Computed values

[r2SCAN+rVV10] Br₃Ce₂H₂I (P3m1): dE_g/dP = -9.3 meV/GPa, calculated band-gap deformation potential dE_g/d ln V = 0.20 eV, calculated derivative of the smallest direct gap with respect to ln V = 0.20 eV, d ln M/d ln V = 0.03, bulk modulus −V(∂P/∂V) = 21.8 GPa
[r2SCAN meta-GGA] Al₇Ga₄Sr₃ (C2/m): plasma frequency ωp = 3.74 eV, rms band velocity at the Fermi level = 6.47 ×10⁵ m/s, λ × ρ0 = 24.5 ×10⁻¹⁶ Ω m², smallest intraband plasma frequency = 3.17 eV, maximum plasma frequency = 4.13 eV, resistivity scaling figure of merit ρλ for the best axis = 19.8 ×10⁻¹⁶ Ω m²